Computed values

Cs₄As₂O₅ (Cm) by r²SCAN+rVV10 shifted to the HSE06 gap -> energy at which direct absorption first reaches 1 per micrometre 3.92 eV, calculated onset energy in excess of the band gap Eg 0.04 eV, energy at which direct absorption first reaches 10 per micrometre 4.28 eV, direct contribution to the absorption coefficient at 589 nm 0.00 per μm, photovoltaic efficiency limit of a 0.5 μm film from direct optical transitions 0.1 %
Ca5FeO6 (C2/m) by r²SCAN+U shifted to the HSE06 gap -> energy at which direct absorption first reaches 1 per micrometre 4.53 eV, calculated onset energy in excess of the band gap Eg 1.11 eV, energy at which direct absorption first reaches 10 per micrometre 5.20 eV, direct contribution to the absorption coefficient at 589 nm 0.00 per μm, photovoltaic efficiency limit of a 0.5 μm film from direct optical transitions 0.0 %
C7H10FN3O3S (P-1) by r²SCAN+rVV10 shifted to the HSE06 gap -> energy at which direct absorption first reaches 1 per micrometre 4.95 eV, calculated onset energy in excess of the band gap Eg 0.12 eV, energy at which direct absorption first reaches 10 per micrometre 5.13 eV, direct contribution to the absorption coefficient at 589 nm 0.00 per μm, photovoltaic efficiency limit of a 0.5 μm film from direct optical transitions 0.0 %
C5H3Ag2N2O5V (P-1) by r²SCAN+rVV10 shifted to the HSE06 gap -> energy at which direct absorption first reaches 1 per micrometre 3.10 eV, calculated onset energy in excess of the band gap Eg 0.16 eV, energy at which direct absorption first reaches 10 per micrometre 3.48 eV, direct contribution to the absorption coefficient at 589 nm 0.00 per μm, photovoltaic efficiency limit of a 0.5 μm film from direct optical transitions 3.8 %
C5H11CuNO7S (P21) by r²SCAN+rVV10 shifted to the HSE06 gap -> energy at which direct absorption first reaches 1 per micrometre 3.49 eV, calculated onset energy in excess of the band gap Eg 0.09 eV, energy at which direct absorption first reaches 10 per micrometre 4.89 eV, direct contribution to the absorption coefficient at 589 nm 0.00 per μm, photovoltaic efficiency limit of a 0.5 μm film from direct optical transitions 1.1 %
Li₄MnTaO₆ (C2) by r²SCAN+U shifted to the HSE06 gap -> energy at which direct absorption first reaches 1 per micrometre 2.89 eV, calculated onset energy in excess of the band gap Eg 0.26 eV, energy at which direct absorption first reaches 10 per micrometre 4.68 eV, direct contribution to the absorption coefficient at 589 nm 0.00 per μm, photovoltaic efficiency limit of a 0.5 μm film from direct optical transitions 3.5 %
FrLuF₄ (C2/c) by r²SCAN shifted to the HSE06 gap -> energy at which direct absorption first reaches 1 per micrometre 7.83 eV, calculated onset energy in excess of the band gap Eg 0.22 eV, energy at which direct absorption first reaches 10 per micrometre 9.60 eV, direct contribution to the absorption coefficient at 589 nm 0.00 per μm, photovoltaic efficiency limit of a 0.5 μm film from direct optical transitions 0.0 %
Y₃Si₃O₁₀F (P2₁/c) by r²SCAN shifted to the HSE06 gap -> energy at which direct absorption first reaches 1 per micrometre 7.41 eV, calculated onset energy in excess of the band gap Eg 0.36 eV, energy at which direct absorption first reaches 10 per micrometre 7.90 eV, direct contribution to the absorption coefficient at 589 nm 0.00 per μm, photovoltaic efficiency limit of a 0.5 μm film from direct optical transitions 0.0 %
Ba₂CdS₂F₂ (P-4m2) by r²SCAN shifted to the HSE06 gap -> energy at which direct absorption first reaches 1 per micrometre 3.41 eV, calculated onset energy in excess of the band gap Eg 0.06 eV, energy at which direct absorption first reaches 10 per micrometre 4.26 eV, direct contribution to the absorption coefficient at 589 nm 0.00 per μm, photovoltaic efficiency limit of a 0.5 μm film from direct optical transitions 1.6 %
CsTlZnF₄ (P2₁/m) by r²SCAN shifted to the HSE06 gap -> energy at which direct absorption first reaches 1 per micrometre 4.75 eV, calculated onset energy in excess of the band gap Eg 0.07 eV, energy at which direct absorption first reaches 10 per micrometre 4.95 eV, direct contribution to the absorption coefficient at 589 nm 0.00 per μm, photovoltaic efficiency limit of a 0.5 μm film from direct optical transitions 0.0 %
Cs₂Hg₃S₄ (Ibam) by r²SCAN+rVV10 shifted to the HSE06 gap -> energy at which direct absorption first reaches 1 per micrometre 3.05 eV, calculated onset energy in excess of the band gap Eg 0.15 eV, energy at which direct absorption first reaches 10 per micrometre 3.70 eV, direct contribution to the absorption coefficient at 589 nm 0.00 per μm, photovoltaic efficiency limit of a 0.5 μm film from direct optical transitions 4.3 %
Rb₂ThI₄Cl₂ (C2/m) by r²SCAN+rVV10 shifted to the HSE06 gap -> energy at which direct absorption first reaches 1 per micrometre 4.29 eV, calculated onset energy in excess of the band gap Eg 0.23 eV, energy at which direct absorption first reaches 10 per micrometre 4.38 eV, direct contribution to the absorption coefficient at 589 nm 0.00 per μm, photovoltaic efficiency limit of a 0.5 μm film from direct optical transitions 0.0 %
CoSnF₄ (P-1) by r²SCAN+U shifted to the HSE06 gap -> energy at which direct absorption first reaches 1 per micrometre 4.53 eV, calculated onset energy in excess of the band gap Eg 0.12 eV, energy at which direct absorption first reaches 10 per micrometre 4.99 eV, direct contribution to the absorption coefficient at 589 nm 0.00 per μm, photovoltaic efficiency limit of a 0.5 μm film from direct optical transitions 0.0 %
Mg₄NCl₅ (C2/m) by r²SCAN+rVV10 shifted to the HSE06 gap -> energy at which direct absorption first reaches 1 per micrometre 4.95 eV, calculated onset energy in excess of the band gap Eg 0.13 eV, energy at which direct absorption first reaches 10 per micrometre 5.74 eV, direct contribution to the absorption coefficient at 589 nm 0.00 per μm, photovoltaic efficiency limit of a 0.5 μm film from direct optical transitions 0.0 %
Ba₃Bi(BO₃)₃ (R-3) by r²SCAN shifted to the HSE06 gap -> energy at which direct absorption first reaches 1 per micrometre 4.65 eV, calculated onset energy in excess of the band gap Eg 0.02 eV, energy at which direct absorption first reaches 10 per micrometre 4.68 eV, direct contribution to the absorption coefficient at 589 nm 0.00 per μm, photovoltaic efficiency limit of a 0.5 μm film from direct optical transitions 0.0 %
C₄H₁₂F₆N₂Si (C2/c) by r²SCAN+rVV10 shifted to the HSE06 gap -> energy at which direct absorption first reaches 1 per micrometre 9.66 eV, calculated onset energy in excess of the band gap Eg 0.41 eV, energy at which direct absorption first reaches 10 per micrometre 10.15 eV, direct contribution to the absorption coefficient at 589 nm 0.00 per μm, photovoltaic efficiency limit of a 0.5 μm film from direct optical transitions 0.0 %